Simulation summary

compound & space group & case & theory & remark & result \\
\hline
M-phase (P21/c) Hf$_{0.5}$Zr$_{0.5}$O$_2$ (110) film with 8 layers of metal ions and vacuum on both sides & - & Hf and Zr ordered on alternate planes, bare 2×1 slab & r2SCAN on r2SCAN+rVV10 geometries & not checked against measurements & surface energy (mean of both faces) 1.57 J/m2; energy relative to the bulk monoclinic (P21/c) phase 469.8 meV per cation; energy of the crystal that it was cut from relative to the bulk monoclinic (P21/c) phase 0.3 meV per cation; magnitude of the difference between its faces' vacuum levels 0.05 eV \\
H$_3$PO$_4$ attack on Si(OH)$_3$-OH in water with cleavage of the Si-O bond & - & 3 additional explicit water molecules, 1 M etchant, associative pathway, not the lowest path found & DLPNO-CCSD(T)/CBS//B3LYP-D4 plus ωB97M-V/SMD solvation & this method missed its lab check & Gibbs energy barrier at 25 °C (largest rise from the reactants or any minimum reached first) 71.1 kJ/mol \\
an O vacancy with added 2 F near the interface of amorphous Al2O3 on amorphous InGaZn4O7 & - & 2.2 Å into the amorphous InGaZn4O7 from interface 1 & DFT (r2SCAN) & one site in one model; a lower structure may be missing; not checked against measurements & binding energy (positive if bound) relative to 2 separate atoms of interstitial F 7.0 Å into the amorphous InGaZn4O7 (Fermi level at the VBM of amorphous InGaZn4O7) 1.71 eV; binding energy (positive if bound) relative to 2 separate atoms of interstitial F 7.0 Å into the amorphous InGaZn4O7 (Fermi level at mid-gap of amorphous InGaZn4O7) 1.71 eV \\
the reaction CH3N(C)CH2CN(CH)CH3* → CH3N(C)CH2C* + CH3NCH* on Ni(111) & - & - & r2SCAN+rVV10//rev-vdW-DF2 & the same calculation in rev-vdW-DF2 missed its lab check & activation barrier from the adsorbed reactant 0.63 eV \\
amorphous InGaZnO4 of low density (5.24 g/cm³) & - & O atom (bonded to 1 In, 1 Ga and 2 Zn at 1.90 to 2.19 Å), defect-free, quenched sample 5 & DFT (r2SCAN) & such values missed their lab check; a learned potential made the glass; the sign means little, as η is near 1 & quadrupole coupling C_Q of ¹⁷O -3.07 MHz; field-gradient asymmetry η 0.91 \\
diamond-cubic germanium & - & substitutional vanadium impurity, defect conc. 1E20/cm3, q = -1, 2 unpaired e⁻, excl. free-carrier scattering & r2SCAN + T-matrix and Boltzmann transport & this method missed its lab check on dopants that give free carriers; leaves out scattering by the defect's spin or reorientation & mean phonon-defect scattering rate from the force-constant change alone (0.5 THz) 0.062 ns⁻¹; mean phonon-defect scattering rate from the force-constant change alone (1 THz) 1.2 ns⁻¹; mean phonon-defect scattering rate from the force-constant change alone (1.5 THz) 11 ns⁻¹; mean phonon-defect scattering rate from the force-constant change alone (2 THz) 97 ns⁻¹; mean phonon-defect scattering rate from the force-constant change alone (3 THz) 57 ns⁻¹; mean phonon-defect scattering rate from the force-constant change alone (4 THz) 9.0 ns⁻¹ \\
α-gallium sesquioxide & - & interstitial nitrogen & r2SCAN with HSE06 band edges & a lower state may be missing; the host's gap may be too narrow & transition level above valence band (+1/0) 2.36 eV; transition level below conduction band (+1/0) 2.28 eV; transition level above valence band (0/-1) 3.30 eV; transition level below conduction band (0/-1) 1.34 eV \\
B20 AlPt & No. 198 & J ∥ [10$\bar{1}$] on (111), single crystal, Fuchs-Sondheimer-type diffuse surfaces with p = 0 & r2SCAN + a Boltzmann size-effect model & not checked against measurements; its bulk resistivity comes from a calculation that missed its lab check; leaves out conduction by topological surface states & thin-film resistivity at 295 K (5 nm thick) 60.2 μΩ cm; thin-film resistivity at 295 K (10 nm thick) 42.1 μΩ cm; thin-film resistivity at 295 K (20 nm thick) 32.1 μΩ cm \\
pristine Cu$_2$O(111) & - & ordered monolayer of the carboxylic acid C13H26O2 (R-COOH → RCOO* + H*, R = dodecyl, H* on a surface anion), coverage 3.23 molecules nm⁻², 1 per surface cell & rev-vdW-DF2 & this kind of calculation missed its lab check; such tilts were far too large; a non-stoichiometric surface may be more stable; protons moved, so the layer isn't quite the equation's product; includes a rearrangement of the surface & tilt of the tails from the surface normal 52 degrees \\
wurtzite gallium mononitride & No. 186 & barium on the gallium site, in the q = -1 charge state & DFT (r2SCAN) & - & distance from Ba to N (the 3 nearest N) 2.43 Å; stretching force constant between Ba and N (the 3 nearest N) 7.2 eV/Å²; distance from Ba to N (the 4th nearest N) 2.48 Å; stretching force constant between Ba and N (the 4th nearest N) 6.1 eV/Å² \\
isolated system of one neutral phosphorus atom and one neutral lutetium atom & - & collision treated classically, repulsive wall only, lowest state found, as a function of relative translational energy & scalar-relativistic LDA & not checked against measurements & momentum-transfer cross section (at 100 eV) 3.89 Å²; momentum-transfer cross section (at 300 eV) 2.41 Å²; momentum-transfer cross section (at 1000 eV) 1.26 Å²; momentum-transfer cross section (at 3000 eV) 0.644 Å² \\
aqueous conversion of [Si(C4H3O6)(OH)3]²⁻ (trigonal bipyramidal, singlet, ligand bound by 1 alcohol O and 1 carboxyl O, protonated at alcohol O) to [Si(C4H3O6)(OH)3]²⁻ (tetrahedral, singlet, ligand bound by 1 alcohol O, protonated at alcohol O) & - & ligand, in any protonation state: L-tartrate & r2SCAN-D4/SMD//B3LYP-D4 with no outer waters & not checked against measurements & standard Gibbs energy change at 25 °C 6.6 kJ/mol \\
amorphous oxide of In and Ga in the atomic ratio 2:1 & - & In atom (bonded to 4 O; to 5 O without the defect; 3.05 Å from the defect) at interstitial H (charge -1; as a hydroxyl; nearest metals Ga at 2.4 Å, In at 2.5 Å, Ga at 2.6 Å, In at 2.6 Å and In at 2.7 Å) & LAK on r2SCAN geometries & such values missed their lab check, which had only other elements; a learned potential made the glass; metals trap two of the electrons, and in HSE06 such forms are almost never as stable as charge +1 & quadrupole coupling C_Q of ¹¹⁵In -180 MHz \\
zinc blende Ge$_{0.5}$Si$_{0.5}$ & - & rhodium on the germanium site & DFT (r2SCAN) & - & distance from the Rh atom to its nearest neighbour, Si (charge +1) 2.34 Å; displacement of the Rh atom from the lattice site (charge +1) 0.07 Å; distance from the Rh atom to its nearest neighbour, Si (charge 0) 2.31 Å; displacement of the Rh atom from the lattice site (charge 0) 0.10 Å; distance from the Rh atom to its nearest neighbour, Si (charge -1) 2.27 Å; displacement of the Rh atom from the lattice site (charge -1) 0.27 Å \\
Mo(CH$_3$NCH$_2$)/Mo(110) adsorption system & - & - & r2SCAN+rVV10//rev-vdW-DF2 & the same calculation in rev-vdW-DF2 missed its lab check & formation energy (against Mo(s), CH4(g), NH3(g) and H2(g)) 1.94 eV \\
free-standing GaS monolayer with an Al adatom & - & - & hybrid DFT (HSE06) & the defect holds the carrier little better than the perfect sheet does; such values missed their lab check & transition level above valence band (+2/+1) -0.48 eV; transition level below conduction band (+2/+1) 3.72 eV; transition level relative to the vacuum level (+2/+1) -7.25 eV \\
breakdown of SiCl$_3$N(CH$_3$)$_2$ already adsorbed on Ni/Si-terminated NiSi(111) into N(CH$_3$)$_2$* and SiCl$_3$* & - & - & r2SCAN+rVV10//rev-vdW-DF2 & the same calculation in rev-vdW-DF2 missed its lab check; only an estimate, as no saddle converged; further bonds break past the saddle & activation barrier from the adsorbed reactant 1.02 eV; energy of the transition state relative to the gas-phase reactant 0.16 eV \\
C40 niobium disilicide & No. 180 & (11$\bar{2}$0)-oriented single crystal, current in the (11$\bar{2}$0) plane at 90° to [0001], completely diffuse boundary scattering at the surfaces & r2SCAN + a Boltzmann size-effect model & not checked against measurements; its bulk resistivity comes from a calculation that missed its lab check & thin-film resistivity at 295 K (5 nm thick) 63.9 μΩ cm; thin-film resistivity at 295 K (10 nm thick) 51.2 μΩ cm; thin-film resistivity at 295 K (20 nm thick) 45.0 μΩ cm \\
β-Si3N4(0001) with 6.0 NH2 and 6.0 NH per nm² & - & reaction N-H* + N-SiH2(NHtBu)* → (N)2SiH2* + tBuNH2 (later ligand exchange; following N-H* + SiH2(NHtBu)2 → N-SiH2(NHtBu)* + tBuNH2; the grafted Si is bonded to one NH of the surface), 1.50 nm² cell & HSE06-D3(BJ)//r2SCAN+rVV10 & r2SCAN+rVV10 missed its lab check on barriers & activation barrier 1.97 eV; reverse barrier (from the adsorbed products) 1.68 eV \\
amorphous oxide with a metal composition of In:Ga:Zn = 4:2:3 & - & Zn atom (bonded to 4 O; to 5 O without the defect; 3.52 Å from the defect) at interstitial H (charge +1; as a hydroxyl; nearest metals In at 2.6 Å, In at 2.7 Å, Zn at 2.9 Å, In at 3.2 Å and In at 3.3 Å) & DFT (r2SCAN) & such values missed their lab check; a learned potential made the glass & quadrupole coupling C_Q of ⁶⁷Zn -28.3 MHz; field-gradient asymmetry η 0.75 \\
one layer of GaTe, isostructural with monolayer GaSe, placed on one polar layer of α-In$_2$Se$_3$ & - & 1×1 on 1×1 cells, the polar layer strained to fit, as the polar layer's dipole switches from away from GaSe-type GaTe to toward it & optB86b-vdW & not checked against measurements & change in energy 2.08 meV/Å²; change in the electrostatic potential step (vacuum above minus below) 1.995 V; change in the mean electrostatic potential at GaSe-type GaTe's atoms relative to the polar layer's 0.895 V \\
Co & Fm-3m & free-standing 0.73 nm thick (110) film, 6 atomic layers & DFT-PBEsol & - & density of states at the Fermi level 0.969 states/(eV atom) \\
4H-carborundum & - & lead on the silicon site, 4H phase, 1×10^20 cm^-3 neutral defects on hexagonal Si sites, average over crystal directions & PBEsol (partly with r2SCAN force constants) + T-matrix and Boltzmann transport & the same calculation in r2SCAN missed its lab check; from a small supercell, whose images affect the defect strongly & lattice thermal conductivity at 300 K (with only the defect's mass change) 128 W/(m K); lattice thermal conductivity at 300 K (with only the defect's force-constant change) 314 W/(m K) \\
cobalt disilicide & No. 225 & suspended (111)-oriented film, 1.23 nm in thickness,, 12-atomic-layer slab, Si-terminated on both sides, unrelaxed spacing of 0.77 Å to the subsurface Co layer, ordered F adlayer of 8.2 atoms/nm² on the top surface & DFT (r2SCAN) & - & density of states at the Fermi level (per atom of the conductor) 0.372 states/(eV atom) \\